First-principles data

ScTa2Ga4 (I4/mmm), +1.5% biaxial strain in the (001) plane, other dimensions held | HSE06 hybrid DFT | calculated VBM–CBM gap 0.0 eV